Na2ZnAlF7 (space group Imma), holes by HSE06 + SOC -> Seebeck coefficient S at T = 300 K and doping concentration 1e+18 cm⁻³ 653 μV K⁻¹, Seebeck coefficient S at T = 300 K and doping concentration 1e+19 cm⁻³ 455 μV K⁻¹, Seebeck coefficient S at T = 300 K and doping concentration 1e+20 cm⁻³ 263 μV K⁻¹, Seebeck coefficient S at T = 300 K and doping concentration 1e+21 cm⁻³ 100 μV K⁻¹